Simulation summary

When MoO2Br2 adsorbed on amorphous HfO₂ surface bearing 6.7 OH groups per nm² (1.19 nm² cell) is calculated with r²SCAN+rVV10 (remark: one patch of a glass that a learned potential made), the minimum O(molecule)–Hf(surface) distance is 2.26 Å, the minimum Mo(molecule)–O(surface) distance is 2.12 Å, the relative lengthening of the molecule's most elongated Mo-Br bond upon adsorption is 10 % and the Bader net charge of the adsorbate is -0.20 e.